Calculated properties

ordered GaP0.25As0.75 in Amm2, no. 38; GFN1-xTB (tight binding); average volume per atom 23.6 Å³/atom
Al5 Ga1 P6 in Cm, no. 8; PET-OMAD-S (machine-learned potential); average volume per atom 20.4 Å³/atom
ScBAs2 in P3m1; LDA; formation energy -0.09 eV/atom
Nb1 Si2 Y1 in Pmc21, no. 26; PET-OMAD-S (machine-learned potential); average volume per atom 17.6 Å³/atom
Pt3Ni3Pb2 in P-4m2; r2SCAN+rVV10 (remark: doubtful); DOS within ~0.2 eV of EF 0.369 states/eV per atom
ordered Zn0.5Hg0.5S in P-4m2, no. 115; Stillinger-Weber (force field) (remark: without LO-TO splitting); highest phonon wavenumber at q = 0 (without LO–TO splitting) 442 1/cm
WSnS4 in Cmmm; MACE-MPA-0 (machine-learned potential) (remark: doubtful: it relaxed to a cell whose proportions differ from the given one's by over 8%); lowest Γ-point phonon frequency excluding acoustic modes (imaginary reported as negative) -73.91 1/cm
Cd1 Cl6 Hg1 K2 in P4/mmm, no. 123, at 1.5 GPa; GGA-PBE; average volume per atom 27.9 Å³/atom
ordered CeCl1.5Br1.5 in Pm, no. 6; PET-OMat-S (machine-learned potential); compression modulus 26 GPa
Hf1 O1 S3 Sn1 in Cm, no. 8, +3.6% uniaxial strain along [010]; r²SCAN; orientationally averaged effective hole mass (harmonic average) 1.231 m_0; E_strain 10.82 meV per atom; uniaxial tensile stress (negative in compression) 4.579 GPa
ZrS2 (zirconium(IV) sulfide), nanosheet; GGA-PBE (remark: without LO-TO splitting); highest phonon wavenumber at q = 0 (without LO–TO splitting) 332 1/cm
As2 Ga4 N1 P1 in P-42m, no. 111, Imm2 order with 100% unlike pairs; PET-OMat-S (machine-learned potential); relative energy E_rel (reference: Amm2 ordering) -21.12 meV per atom
TaO2F (tantalum dioxyfluoride) in P42/mmc, no. 131, -1.6% biaxial strain in the (100) plane; LDA; calculated minimum direct band gap 2.471 eV [experiment: unstrained TaO2F (Pm-3m): optical gap 4.1 eV (powder, diffuse reflectance)]
In1 N2 Y1 in R-3m, no. 166, on the lattice of ScInN2; LDA (remark: without LO-TO splitting); highest phonon wavenumber at q = 0 (without LO–TO splitting) 653 1/cm
CoZn2Ta2O8 in C2/c; PBE+U; net magnetization 0.23 μB/atom
In1 Si1 in P63mc, no. 186; PW91 (remark: doubtful: it includes the strain energy of another functional's geometry); ΔE relative to I-4m2 43.71 meV per atom